Computed values

At the DFT-r2SCAN level, the (100) surface plane of Ca6In2O (Fm-3m) (top layer Ca, then 2 In) shows an electron work function of 2.85 eV.

According to DFT-HSE06, the (10-14) surface of CrMoF6 (R-3) (ending in F over F and CrMoF2, from the bulk band edges) has a VBM depth below vacuum of 6.88 eV.

At the DFT-r2SCAN level, the (110) surface plane of antiperovskite Mn3PtN (top layer 2 Mn, then MnPtN and, on the other side, top layer MnPtN, then 2 Mn) shows a mean surface excess energy per unit area of 1.85 J/m^2 and an azimuthally averaged mean surface stress (tensile > 0) of 1.2 N/m.

According to DFT-r2SCAN, the (001) surface plane of Rb4Mg3H10 (Cmce) (top layer a half layer of H, then Mg, from the bulk band edges) has an EA of 1.16 eV.

According to r²SCAN with HSE06 band edges, Ca vacancy in CaAl2SiO6 (Cc) has a 300 K emission peak width (FWHM) for capture of a CBM electron by the -1 charge state of 0.80 eV.

According to r²SCAN+rVV10 with HSE06 band edges, a vacant strontium site in Sr2TbAlSe5 (Cmc2_1) (4a (0, 0.12, 0)) (remark: further charges may be stable; 4f levels left out) has an ε(-/2-) − Ev of 0.81 eV and an Ec − ε(-/2-) of 1.65 eV.

According to r²SCAN with HSE06 band edges, a vacant barium site in BaPdTeO6 (P312) (in equilibrium with the competing phases the host would decompose into) has a formation energy for EF in the middle of the band gap of 3.58 eV.

At the DFT-r2SCAN level, Fe migration by the interstitial mechanism in GaN (wurtzite, charge +2, unpaired electrons: 4) (remark: this method missed its lab check) shows a barrier height for (0 0 1) in-plane migration of 0.98 eV.